Computed values

compound; case; method; q_IAO(central Mo) [e]; IAO atomic charge on the departing N atom [e]
second transition state in the aqueous cleavage of the Mo-N bond of MoO2(OH)-NHMoO2OH (a cluster model of the oxidised surface of a nitride of Mo) by HF2⁻; "3 further explicit waters, etchant at 1 mol/L, a path on which the metal first binds the new group; at this point: Mo-N breaks"; ωB97M-V/SMD//B3LYP-D4; 1.94; -0.93